Simulation summary

Crystal  Space group  Case  Method  Remark  Result
Ru substituting for Ti at the coincidence interface of C54 TiSi2(001) with Ru(0001)  -  one solute atom per 0.79 nm², matched at 1:3 surface cells, rotated by 29.9°, Ru strained by 2% and 1.4%, with a the shortest axis and c the longest  DFT-PBEsol  the same calculation in r2SCAN missed its lab check; an idealized interface, with no sites tried inside the Ru; the conductor would break within itself first  Rice-Wang change in the work of separation per solute atom (negative if embrittling) (solute on the Ru fracture surface) 2.95 eV
amorphous In-Ga-O with In:Ga = 2:1  -  In atom (neighbours O at 2.08, 2.18, 2.19, 2.21 and 2.27 Å; H at 1.91 Å; nearest metal Ga at 3.11 Å; 1.91 Å from the defect) at an O vacancy holding two H (charge 0; as two H on metals; the missing O was bonded to 4 In; nearest metals In at 2.2 Å, In at 2.2 Å, In at 2.3 Å, In at 2.4 Å and Ga at 3.7 Å)  DFT (r2SCAN)  not checked against measurements; a learned potential made the glass; with the core hole its sign may differ  initial-state In 1s binding-energy shift (relative to its element's mean in the defect-free film) 0.00 eV; initial-state In 1s binding-energy shift (relative to the same atom without the defect) 0.28 eV
tetragonal SrTiO3  I4/mcm  Mn replacing Ti (Mn_{Ti}), charge 0, spin 3/2, about C1 symmetry, nucleus: Ti with 6 O at 1.87 to 2.04 Å, 3.87 Å from the atom with the most spin, mean of 3 alike  r²SCAN on HSE06 geometries  some of the distortion may be the host's own; its structure isn't quite that of the measured centre  net spin on the atom (in its Voronoi cell) 0.002 electrons
CH3C(O)CHC(CH2)O* → CH3CCHC(CH2)O* + O* on the Al-terminated Ni2Al3(10-11) surface  -  -  optB88-vdW//rev-vdW-DF2  the same calculation in rev-vdW-DF2 missed its lab check  activation barrier from the adsorbed reactant 0.44 eV
β-Si3N4(0001) with a density of 6.0 nm⁻² F and 6.0 nm⁻² NH  -  recoil ejection of SiF from the surface, kick 50° from the outward normal at a random open azimuth to the group SiF as a whole, which has 3 Si-N bonds to the surface and whose Si lies 1.28 Å below the highest atom, 1.50 nm² cell at 0 K, one trajectory after a recoil of 27.73 eV  r²SCAN molecular dynamics  -  force pulling the SiF back (at 89.52 fs) 0.05 eV/Å
H2F3⁻-induced splitting of SiF3-OSiH3 (SiO2 model cluster) at its Si–O bond under aqueous conditions  -  3 additional explicit water molecules, 1 M etchant, associative mechanism  ωB97M-V/SMD//B3LYP-D4  this method missed its lab check  electronic energy of the second transition state relative to the separated reactants (Si-F forms and 4 H transfers) -69.2 kJ/mol; electronic energy of the third transition state relative to the separated reactants (Si-O breaks) -87.3 kJ/mol
bixbyite In2O3  -  pair made of an O self-interstitial and an interstitial H atom (O_{i}–H_{i}), total magnetic moment 1 μB for q = 0 and 0 μB for q = -1  hybrid DFT (HSE06)  one charge is never the lowest (negative U); such values missed their lab check  relaxation energy (charge 0, from the geometry of charge -1) 1.09 eV; Huang Rhys factor (charge 0, from the geometry of charge -1) 42; effective phonon energy (charge 0, along the 0/-1 configuration coordinate) 23 meV; relaxation energy (charge -1, from the geometry of charge 0) 1.33 eV; Huang Rhys factor (charge -1, from the geometry of charge 0) 46; effective phonon energy (charge -1, along the 0/-1 configuration coordinate) 26 meV
reaction acac* → CH3CCHC(CH3)O* + O* on Al/Cu-terminated θ-CuAl2(101)  -  acac: acetylacetonate  rev-vdW-DF2  -  C-O distance in the transition state (breaking bond) 1.94 Å; magnitude of the transition state's imaginary frequency (rigid slab) 270 cm-1; net Bader charge on the adsorbate in the transition state -2.64 e; zero-point correction to the forward barrier -0.08 eV
first activated complex in the rupture of the Si–N bond of SiF3–NHSiH3 (a cluster mimicking silicon nitride) by HF2⁻ in aqueous medium  -  2 further explicit waters, etchant at 1 mol/L, associative path; at this point: Si-F forms and H transfer  ωB97M-V/SMD//B3LYP-D4  -  Si-N Wiberg bond order (bond to the leaving group) 0.86; intrinsic atomic orbital charge on the central Si 2.05 e; intrinsic atomic orbital charge on the leaving N -1.21 e; Si-F Wiberg bond order (forming bond) 0.08
Ni  Fm-3m  isolated [110] nanowire with a diameter of 0.99 nm, made, 18 atoms in one repeat length  DFT-PBEsol  -  mean change in bond length on relaxing from the ideal cut -1.2 %; largest distance between nuclei across the wire 9.1 Å
reaction Ru(acac)2(CO)2* + O* → Ru(CH3C(O)CHC(CH2)O)(acac)(CO)2* + OH* on Ru(10-15)  -  acac: acetylacetonate  rev-vdW-DF2  a lower path, on which other bonds change too, may exist; the barrier may be far too high, as the path may not begin at the reactant's lowest pose  zero-point correction to the forward barrier -0.22 eV
SiH2I adsorbed on a CoSi2(111) slab, Si-terminated and precovered with 3.4 EtCp per nm²  -  1.49 nm² surface supercell  r²SCAN+rVV10//rev-vdW-DF2  the same calculation in rev-vdW-DF2 missed its lab check on clean surfaces; the layer rearranges into a higher form than its reference, and a lower one may exist; the layer has a lower arrangement that the search missed  formation energy (against SiH4(g), HI(g) and H2(g)) -1.51 eV
clean (100) surface of silicon with buckled dimers in a p(2×2) arrangement  -  one impact of a neutral 25 eV Kr atom, normal incidence, impact parameters 1.79 Å to top-layer Si and 0.84 Å to Si at depth 1.4 Å, slab at 0 K, depth measured from the topmost host atom, positive inward  r²SCAN molecular dynamics  one trajectory, not a mean  kinetic energy of the slab (at 461.9 fs) 6.72 eV
cubic Y2O3  Ia-3  Si on Y's site next to a vacancy of O, charge +3, C1 symmetry  DFT (r2SCAN)  -  mean distance from Si to 4 O neighbours (for the defect's Si) 1.680 Å; net spin moment 0 μB
α-Al2O3  R-3c  Hf on Al's site next to Y on Al's site, charge 0, spin 1/2, about C3 symmetry, nucleus: Al with 6 O at 1.84 to 2.01 Å, 3.53 Å from the atom with the most spin, mean of 3 alike  hybrid DFT (HSE06)  the isotropic part lacks core polarization  isotropic ²⁷Al hyperfine coupling a 3.03 MHz; axial ²⁷Al hyperfine coupling b (A∥ = a + 2b) 0.50 MHz
Zn cluster (n = 2) deposited on α-cristobalite SiO2(101) with 4.9 Q³ (single) silanols per nm²  -  minimum-energy configuration found, non-reacted with the surface  rev-vdW-DF2  the same calculation in r2SCAN+rVV10 missed its lab check; a cluster changed between flat and heaped in this method; the heaped form may be barely stable, or a saddle  binding energy per atom against isolated adatoms (positive if bound) 0.02 eV; energy to detach one atom as an isolated adatom 0.04 eV; energy per atom relative to the bulk metal 0.96 eV; binding energy per atom against free atoms (positive if bound) 0.14 eV